Calculated properties

[DFT-r2SCAN] AuCaGaIn (C2/m): stiffness coefficient c11 = 121 GPa, stiffness coefficient c12 = 44.5 GPa, stiffness coefficient c13 = 36.3 GPa, stiffness coefficient c22 = 127 GPa, stiffness coefficient c23 = 52.5 GPa, stiffness coefficient c33 = 105 GPa
[DFT-r2SCAN] Mg8Sn4Bi (Pm-3m): imaginary part of the dielectric constant due to interband transitions at 0.5 eV = 43, imaginary part of the dielectric constant due to interband transitions at 0.75 eV = 25, imaginary part of the dielectric constant due to interband transitions at 1 eV = 11, imaginary part of the dielectric constant due to interband transitions at 1.25 eV = 8.8, imaginary part of the dielectric constant due to interband transitions at 1.5 eV = 7.9, imaginary part of the dielectric constant due to interband transitions at 2 eV = 21